Calculated properties

Mo_Ir defect 2.3 Å beneath the Al/Ir-terminated (110) surface of IrAl by rev-vdW-DF2 (remark: this method missed its lab check on pure metals) -> E_sub (Mo replacing Ir, solid Mo and Ir as references) 2.36 eV, E_segr from a like site at 4.4 Å depth to this site (negative if exothermic) 0.20 eV
N substituting for one Si atom in the top layer of the Ni/Si-terminated NiSi(010) surface, indexed with b < a < c, N off-site after relaxation by RPBE on rescaled rev-vdW-DF2 geometries (remark: the same calculation in rev-vdW-DF2 missed its lab check on pure metals; a host atom moved far off its site; metastable, as a structure with a displaced host atom lies lower) -> reaction energy of N-for-Si substitution by NH3 gas, with 3/2 H2(g) and solid Si as by-products 2.18 eV, E_segr from a like site at 5.0 Å depth to this site (negative if exothermic) -1.83 eV
C substituting for one Ti atom 4.5 Å beneath the Si-terminated (021) surface of C49-TiSi2, axes a < c < b, C relaxes off the site by BEEF-vdW on rescaled rev-vdW-DF2 geometries (remark: the same calculation in rev-vdW-DF2 missed its lab check on pure metals; the real surface would probably be partly covered by its own adatoms) -> C-on-Ti formation energy E_form (chemical potentials: gas-phase CH4 − 2 H2 for C, elemental solid for Ti) 5.69 eV
γ-TiAl(110) slab with one Cl-for-Al substitution 2.7 Å from its Al-terminated surface, 4-atom cell indexing, off-site relaxation of Cl by rev-vdW-DF2 (remark: this method missed its lab check on pure metals) -> incorporation energy of Cl in place of Al (Cl supplied by gaseous HCl minus ½ H2, displaced atom going to crystalline Al) 2.11 eV, E_segr from a like site at 5.5 Å depth to this site (negative if exothermic) -0.06 eV
Cu in place of one Si atom in the top plane of the Co/Si-terminated CoSi(100) surface by r2SCAN+rVV10 on rescaled rev-vdW-DF2 geometries (remark: the same calculation in rev-vdW-DF2 missed its lab check on pure metals; the slab may have a lower magnetic state; the clean slab may be magnetic) -> E_sub (Cu replacing Si, solid Cu and Si as references) 1.87 eV
Al substituting for one Si atom in the outermost atomic layer of Si-terminated CoSi2(111) by rev-vdW-DF2 (remark: this method missed its lab check on pure metals; the thin clean slab is slightly more stable with its upper planes slid) -> E_sub (Al replacing Si, solid Al and Si as references) 0.21 eV, E_segr from a like site at 6.1 Å depth to this site (negative if exothermic) 0.12 eV
Si in place of one Mo atom 4.6 Å below the Mo(100) surface by r2SCAN+rVV10 on rescaled rev-vdW-DF2 geometries (remark: the same calculation in rev-vdW-DF2 missed its lab check on pure metals) -> E_sub (Si replacing Mo, solid Si and Mo as references) -0.11 eV
Zn_Al in CoAl(110) (Al/Co-terminated, site depth 2.1 Å) by rev-vdW-DF2 (remark: this method missed its lab check on pure metals; run without spin, though it may be magnetic) -> E_sub (Zn replacing Al, solid Zn and Al as references) 1.28 eV, E_segr from a like site at 4.1 Å depth to this site (negative if exothermic) 0.07 eV
Sn substituting for one Ir atom at a depth of 0.6 Å in Si-terminated IrSi(011), indexed with b < a < c, Sn off-site after relaxation by BEEF-vdW on rescaled rev-vdW-DF2 geometries (remark: the same calculation in rev-vdW-DF2 missed its lab check on pure metals; metastable, as the impurity lies lower away from the site) -> E_sub (Sn replacing Ir, solid α-Sn and solid Ir references) 0.43 eV
substitutional Ga at a lattice site 0.8 Å below the stepped Ru(10-15) surface by r2SCAN+rVV10 on rescaled rev-vdW-DF2 geometries (remark: the same calculation in rev-vdW-DF2 missed its lab check on pure metals) -> reaction energy of Ga-for-Ru substitution by GaH3 gas, with 3/2 H2(g) and solid Ru as by-products -2.99 eV, E_segr from a like site at 3.9 Å depth to this site (negative if exothermic) -1.24 eV
N substituting for one Nb atom at a depth of 3.3 Å in Si-terminated NbSi2(10-12), N displaced from the lattice site after relaxation by RPBE on rescaled rev-vdW-DF2 geometries (remark: the same calculation in rev-vdW-DF2 missed its lab check on pure metals) -> reaction energy of N-for-Nb substitution by NH3 gas, with 3/2 H2(g) and solid Nb as by-products 4.75 eV, E_segr from a like site at 4.1 Å depth to this site (negative if exothermic) -0.67 eV
Al in place of one Ru atom 2.1 Å below the Al/Ru-terminated RuAl(110) surface by r2SCAN+rVV10 on rescaled rev-vdW-DF2 geometries (remark: the same calculation in rev-vdW-DF2 missed its lab check on pure metals; the slab may have a lower magnetic state) -> E_sub (Al replacing Ru, solid Al and Ru as references) -0.35 eV, E_segr from a like site at 4.2 Å depth to this site (negative if exothermic) -0.54 eV
I in place of one Si atom 4.4 Å below the Si-terminated tetragonal MoSi2(112) surface by r2SCAN+rVV10 on rescaled rev-vdW-DF2 geometries (remark: the same calculation in rev-vdW-DF2 missed its lab check on pure metals) -> incorporation energy of I in place of Si (I supplied by gaseous HI minus ½ H2, displaced atom going to crystalline Si) 4.14 eV
W(100) slab with a single Zn-for-W substitution at 3.1 Å depth by rev-vdW-DF2 (remark: this method missed its lab check on pure metals) -> E_sub (Zn replacing W, solid Zn and W as references) 1.13 eV, E_segr from a like site at 4.6 Å depth to this site (negative if exothermic) -0.31 eV
Br_Rh defect 2.3 Å beneath the Al/Rh-terminated (110) surface of RhAl by rev-vdW-DF2 (remark: this method missed its lab check on pure metals; metastable, as the impurity lies over 1 eV lower away from the site) -> incorporation energy of Br in place of Rh (Br supplied by gaseous HBr minus ½ H2, displaced atom going to crystalline Rh) 4.64 eV, E_segr from a like site at 4.3 Å depth to this site (negative if exothermic) -1.17 eV
RuSi(110) (CsCl prototype, Ru/Si termination) with In on one Si site 4.2 Å deep by BEEF-vdW on rescaled rev-vdW-DF2 geometries (remark: the same calculation in rev-vdW-DF2 missed its lab check on pure metals) -> reaction energy of In-for-Si substitution by InH3 gas, with 3/2 H2(g) and solid Si as by-products 0.26 eV